Simulation summary

Within DFT (r2SCAN), Mn-segregated Ru(0001)/wz-AlN(000-1) coincidence interface, N-terminated (one solute atom per 0.76 nm², matched at 4:3 surface cells, rotated by 30°, AlN strained by 0.5% and 0.5%) (remark: not checked against measurements; an idealized interface, with no sites tried inside the AlN; includes a transfer of charge that parted faces wouldn't have) is found to have a fracture-surface segregation energy of a solute from a substitutional site in bulk Ru to the AlN fracture surface, negative if bound of -2.47 eV.

Within DFT (r2SCAN), germanium at the (10-13)[1-210] symmetric tilt grain boundary in hcp ruthenium (one solute atom per 0.67 nm²) (remark: not checked against measurements; the host has moments that may be an artifact) is found to have a free-surface segregation energy, ΔE_seg^FS, relative to substitutional solute in bulk Ru, for the lowest-energy site on either fracture surface (negative = segregation favored) of -2.26 eV.